Task: estimate the r2SCAN meta-GGA result for ruthenium at the coincidence-lattice interface of molybdenum (110) with the aluminum-terminated (0001) face of α-phase Al2O3 (substitutional at the Mo site under greatest compression, 0.77 nm² per solute, 11:4 supercell matching, rotation 7.1°, in-plane strain in Al2O3 of 2.4% and -3.9%) (remark: not checked against measurements; an idealized interface, with no sites tried inside the Al2O3; the cell's two interfaces act on each other across the thin layer).
Answer: E_seg relative to a substitutional site in bulk Mo (negative if bound) -0.43 eV

Q: What does PBE0-D3(BJ)//ωB97X-D3(BJ) give for dissociative ionization of gaseous IrFCl2 into IrFCl + Cl⁺ + 2 e⁻ by electron impact (remark: not checked against measurements)?
A: The 0 K thermochemical threshold energy is 15.60 eV.

Task: estimate the rev-vdW-DF2 result for ruthenium (10-11) substrate carrying an adsorbed layer of atomic silicon (surface cell area 0.93 nm²).
Answer: average formation energy per adsorbate at a coverage of 17.3 nm⁻², relative to gas-phase SiH4 and H2 -1.13 eV and average formation energy per adsorbate at a coverage of 19.4 nm⁻², relative to gas-phase SiH4 and H2 -1.00 eV

Task: estimate the ωB97M-V//ωB97X-D3(BJ) result for the gas-phase dissociative electron attachment e⁻ + TeMe(SMe) → Te(SMe)⁻ + CH3 (remark: not checked against measurements).
Answer: 0 K thermochemical threshold energy 0.22 eV

Task: estimate the HSE06 on r2SCAN+rVV10 geometries result for polar orthorhombic (Pca21) ZrO2 with Y on 6.25% of the cation sites and Ta on 6.25% of the cation sites ((001) epitaxial film, biaxial strain of 0%, alloy modelled by one Zr28Y2Ta2O64 SQS, spatially uniform switching via a tetragonal structure).
Answer: calculated electronic band gap (at the transition state) 5.47 eV

Q: What does r2SCAN meta-GGA give for InP (F-43m) (in uniaxial strain normal to (111), lateral lattice held)?
A: The σ_true (tension, ε = 18%) is 11.7 GPa.

Q: What does r2SCAN+rVV10 give for the reaction Zr* + 4 F* + 3 HCl(g) → Zr vacancy + ZrFCl3(g) + 3 HF(g) at a top Zr atom (originally bonded to 6 F) on glassy ZrF4 (1.39 nm² surface cell) (remark: this method missed its lab check on which materials etch; one site of one small amorphous model)?
A: The net reaction energy per atom removed is 3.56 eV.

Q: What does rev-vdW-DF2 give for the reaction SiFCH3* → CH3* + SiF* on Si-terminated C54-TiSi2(111) (remark: this method missed its lab check; the surface itself rearranges)?
A: The forward barrier E_a,fwd, referenced to the adsorbed reactant is 1.43 eV.

Q: What does harmonic transition-state theory on r2SCAN+rVV10//rev-vdW-DF2 give for the dissociation of SiI3N(C(CH3)(NCH3))(CH3)* into SiI2N(C(CH3)(NCH3))(CH3)* and I* on Si-terminated IrSi(011) (b < a < c setting) (remark: the same calculation in rev-vdW-DF2 missed its lab check on barriers)?
A: The common logarithm of the rate constant of the back reaction in s⁻¹ per site, at 300 °C and unit coverages is -11.6 and the log10 of the fraction of gas-phase collisions with the surface that lead to reaction at 300 °C is 0.0.

Task: estimate the transition-state theory on HSE06-D3(BJ)//r2SCAN+rVV10 result for the reaction O-H* + MoF6 → O-MoF5* + HF (with that O pulled off the surface in the product's settled form) on amorphous TiO2 with 4.1 OH per nm² (1.46 nm² cell, gas at 10 Pa) (remark: not checked against measurements; one patch of a glass that a learned potential made; with estimated vibrations).
Answer: Arrhenius activation energy for product desorption into the gas phase at 250 °C 0.30 eV and log10 k_des (k_des in s⁻¹) for the gaseous product at 250 °C 12.7

Task: estimate the ωB97X-D3(BJ) result for gaseous AlCl(NEt2)⁺ (singlet, cation of: chloro(diethylamido)aluminium).
Answer: zero-point vibrational energy 3.844 eV

Task: estimate the PBE0-D3(BJ) result for gaseous Ir(OAc)3.
Answer: μ 0.14 D, HOMO level -6.44 eV, calculated HOMO–LUMO gap 5.80 eV, ZPE 412.9 kJ/mol, standard molar entropy at 298 K 514 J/(mol K) and ω of the strongest IR band (harmonic) 1548 cm⁻¹

Q: What does HSE06 hybrid DFT give for an O dangling bond (backed by one Si) with added H near the interface of SiO2 on Si(110) (5.8 Å into the amorphous SiO2 from interface 1) (remark: one site in one model; shallow levels aren't counted; a lower structure may be missing)?
A: The stable defect charge state q from VBM to CBM of Si is 0.00 e.

Q: What does rev-vdW-DF2 give for Ti(NH3)Cl3 adsorbed on the N/Ti-terminated TiN(100) surface (remark: this method missed its lab check)?
A: The formation energy ΔE_f with respect to solid titanium and gaseous HCl, NH3 and H2 is -7.17 eV.

Q: What does ωB97M(2) with measured sublimation enthalpies and rev-vdW-DF2's formation energy of the solid give for the reaction 5 Al(CH3)3(g) + TiF4(g) → TiAl(s) + 4 Al(CH3)2F(g) + 7 CH3(g) (remark: the same calculation in ωB97M-V missed its lab check)?
A: The ΔH_rxn(298 K) is 10.81 eV.

Q: What does harmonic transition-state theory on rev-vdW-DF2 give for the reaction Co(CH3CH(CH2)CH3)(tmeda)Cl* + H* → Co(tmeda)Cl* + CH3CH(CH3)CH3* on Al/Co-terminated CoAl(110) (tmeda: tetramethylethylenediamine) (remark: this method missed its lab check on barriers; a bond is so stretched that an adsorbate may be little more than its pieces; the barrier may be far too high, as the path may not begin at the reactant's lowest pose; the path may not begin at the reactant's pose; further bonds break past the saddle)?
A: The log10 of the forward rate constant in s⁻¹ at 200 °C, per site at unit coverages is 1.0, the log10 of the forward rate constant in s⁻¹ at 300 °C, per site at unit coverages is 3.1 and the log10 of the forward rate constant in s⁻¹ at 400 °C, per site at unit coverages is 4.6.

Q: What does r2SCAN+rVV10//rev-vdW-DF2 give for SiCH3 adsorbed on Si-terminated NbSi2(10-12) (remark: the same calculation in rev-vdW-DF2 missed its lab check)?
A: The formation energy relative to CH4(g), SiH4(g) and H2(g) is -0.62 eV.

Q: What does r2SCAN-D4//ωB97X-D3(BJ) give for the gas-phase dissociation ScH2 → ScH + H (remark: not checked against measurements; a ground state's spin is unsure)?
A: The D_0 is 2.78 eV.

Q: What does optB88-vdW//rev-vdW-DF2 give for Cl atom transfer from adsorbed SiCl2CH3 to the Si-terminated Mo3Si(110) surface, leaving SiClCH3* (remark: not checked against measurements)?
A: The reaction energy E_rxn, non-interacting separate adsorbates is 0.07 eV.

Q: What does r2SCAN with spin–orbit coupling + Boltzmann transport with a constant mean free path give for silver subfluoride (Ag2F) (P-3m1) (r2SCAN structure) (remark: the same calculation in r2SCAN missed its lab check; so anisotropic that a polycrystal's value can lie far from the mean)?
A: The apparent charge-carrier density from the modulus of the mean Hall constant at 295 K is 3.19 ×10²² cm⁻³ and the Hall mobility at 295 K normalized to a 1 nm mean free path is 0.833 cm2/V·s.

Q: What does rev-vdW-DF2 give for OH adlayer on the Ir(111) surface (surface cell area 1.03 nm²) (remark: lies above a mixture of thinner and denser layers in rev-vdW-DF2)?
A: The WF at 13.6 per nm² is 6.04 eV and the average Bader charge per adsorbate at a coverage of 13.6 nm⁻² is -0.34 e.

Task: estimate the r2SCAN-D4//ωB97X-D3(BJ) result for the gas-phase dissociative electron attachment e⁻ + BCl2(dmae) → BCl(dmae) + Cl⁻ (dmae: 2-dimethylaminoethoxo) (remark: not checked against measurements).
Answer: 0 K thermochemical threshold energy 1.40 eV

Q: What does r2SCAN+rVV10 give for a C atom (in C8H21N2Si; bonded to 3 H and C; one of 6 alike) of reacted SiH2(NHtBu)2 (split into C8H21N2Si (on Co and Si) and H (on Co and Si)) on CoSi2(111) (bare, Si-Co-Si termination) (θ = 0.91 nm⁻²) (remark: other products may be lower)?
A: The C-H bond distance is 1.09 angstrom, the bonded C–C distance is 1.52 angstrom and the height along the surface normal, measured from the adsorbate-free slab's topmost heavy atom is 3.5 angstrom.

Q: What does r2SCAN meta-GGA give for a Ga atom (bonded to 5 O at 1.87 to 2.09 Å) in amorphous InGaZnO4 (cooled at 3 K/ps) (defect-free, quenched sample 3) (remark: such values missed their lab check; a learned potential made the glass)?
A: The ⁷¹Ga QCC (C_Q) is -7.5 MHz and the η (EFG) is 0.75.